First-principles data

MeSH adsorbed on bare NiSi(010), in the setting Pnma, whose b is the shortest axis, molecular adsorbate, areal density 0.89 nm⁻²; r2SCAN+rVV10 (remark: the thin slab distorts; the surface is metastable, as it has a lower form; at best metastable, as a reacted form is lower in r2SCAN+rVV10); Q_Bader(adsorbate), net 0.08 e; adsorption-induced work function change -0.83 eV
O2 adsorbed on hydroxylated α-quartz SiO2(0001) with 9.7 geminal OH groups per nm², molecular adsorbate, areal density 0.70 nm⁻²; r2SCAN+rVV10; Q_Bader(adsorbate), net -0.01 e; adsorbate-induced shift of the vacuum level -0.03 eV; magnitude of the net Hirshfeld spin moment on the adsorbate 1.98 μB
Ru(dmpd) adsorbed on Ru(10-15), dmpd: 2,4-dimethylpentadienyl; rev-vdW-DF2; adsorbate net charge from Bader charge analysis -0.36 e; ΔΦ_ads at an area of 1.35 nm² per adsorbate -0.60 eV; highest harmonic wavenumber of the adsorbate 3050 cm⁻¹
CHNH2/Rh(111); rev-vdW-DF2; adsorbate net charge from Bader charge analysis -0.08 e; ΔΦ_ads at an area of 1.01 nm² per adsorbate -0.84 eV; highest harmonic wavenumber of the adsorbate 3377 cm⁻¹
CH3CH2CH2 on Ni-terminated δ-Ni2Si(100), indexed with b < a < c; rev-vdW-DF2; adsorbate net charge from Bader charge analysis -0.55 e; ΔΦ_ads at an area of 1.05 nm² per adsorbate -0.38 eV; highest harmonic wavenumber of the adsorbate 3008 cm⁻¹
SiH3SiH2(ads) on O-precovered Mo(110) with an O areal density of 8.0 × 10^14 cm⁻², simulation cell of 1.12 nm² in the surface plane; rev-vdW-DF2 (remark: the layer rearranges into a higher form than its reference, and a lower one may exist; an adsorbate has partly split); adsorbate net charge from Bader charge analysis -0.53 e; work function change upon adsorption, ΔΦ -0.14 eV; highest harmonic wavenumber of the adsorbate 2139 cm⁻¹
CHCC surface species on a CoSi2(111) slab with silicon termination; rev-vdW-DF2; adsorbate net charge from Bader charge analysis -2.91 e; ΔΦ_ads at an area of 1.12 nm² per adsorbate -0.37 eV; highest harmonic wavenumber of the adsorbate 3087 cm⁻¹
GeH4 adsorbed on amorphous Si3N4 with 4.3 NH2 and 4.3 NH per nm², coverage 0.86 per nm², intact; r2SCAN+rVV10 (remark: one small patch, and a learned potential made the glass; the surface is metastable, as it has a lower form); Q_Bader(adsorbate), net -0.01 e; adsorbate-induced shift of the vacuum level 0.16 eV
PhSH adsorbed on amorphous HfO2 with 6.7 OH per nm², molecular adsorbate, areal density 0.84 nm⁻²; r2SCAN+rVV10 (remark: one small patch, and a learned potential made the glass); Q_Bader(adsorbate), net 0.05 e; adsorbate-induced shift of the vacuum level -0.18 eV
BuOH adsorbed on Si0.5Ge0.5(100)-(2×1), with one H on each dimer atom, coverage 0.82 per nm², intact; r2SCAN+rVV10 (remark: one random arrangement of the alloy); Q_Bader(adsorbate), net -0.03 e; adsorbate-induced shift of the vacuum level -0.29 eV
adsorbed TiH(NH2)F on N/Ti-terminated TiN(100); rev-vdW-DF2; adsorbate net charge from Bader charge analysis -0.25 e; ΔΦ_ads at an area of 1.07 nm² per adsorbate -0.02 eV; highest harmonic wavenumber of the adsorbate 3437 cm⁻¹
SiMeCl3 adsorbed on bare Ir(111), molecular adsorbate, areal density 0.98 nm⁻²; r2SCAN+rVV10 (remark: at best metastable, as a reacted form is lower in r2SCAN+rVV10); Q_Bader(adsorbate), net 0.03 e; adsorption-induced work function change -0.60 eV